Simulation summary

| formula | symmetry | case | functional | result |
|---|---|---|---|---|
| (001)-oriented orthorhombic Sn2Pd8Pt surface | Immm, orthorhombic | d_slab = 5.9 Å | HSE06 hybrid DFT | work function 4.83 eV |
| orthorhombic Sn2MoReW2 | Cmcm, orthorhombic | - | r2SCAN meta-GGA | mean distance from Re to its 13 nearest neighbours 2.919 Å |